scheelite-type CaCrO4 by DFT-r2SCAN → computed VBM–CBM gap 2.45 eV
Sr2TaO3N [Cmcm, no. 63] by r2SCANh → computed VBM–CBM gap 2.00 eV
Ni2ZnGa [Fm-3m, no. 225], spin-restricted by DFT-r2SCAN → computed VBM–CBM gap 0.00 eV
CsAu2As [I41/amd, no. 141] by DFT-HSE06 → computed VBM–CBM gap 1.89 eV
BaBr2·2H2O [C2/c, no. 15] by DFT-HSE06 → computed VBM–CBM gap 5.72 eV
Rb2SiF6 [Fm-3m, no. 225] by DFT-HSE06 → computed VBM–CBM gap 9.80 eV
MgPtGe2 [Cmcm], no spin by DFT-r2SCAN → computed VBM–CBM gap 0.00 eV
Li2UF7 [R3m] by DFT-r2SCAN → computed VBM–CBM gap 1.56 eV
griceite (LiF) by DD-r2SCANH → computed VBM–CBM gap 15.71 eV; vs expt.: band gap 13.6 eV (NaCl structure)
ScRe2O6 [P42/mnm, no. 136] by DFT-r2SCAN → computed VBM–CBM gap 0.00 eV
Mg3BeSe4 [P-43m, no. 215] by DFT-HSE06 → computed VBM–CBM gap 3.72 eV
Mn2Sb2Te5 [P63/mmc, no. 194] by DFT-r2SCAN → computed VBM–CBM gap 0.66 eV
LaTaO4 [P2/c] by DFT-HSE06 → computed VBM–CBM gap 5.58 eV
TaMoS [P4/nmm] by DFT-PBE → computed VBM–CBM gap 0.00 eV
Mg3Fe9Cr4O24 [P1, no. 1] by DFT-r2SCAN → computed VBM–CBM gap 0.25 eV
NaYBe4N4 [I4/mcm, no. 140] by DFT-HSE06 → computed VBM–CBM gap 3.41 eV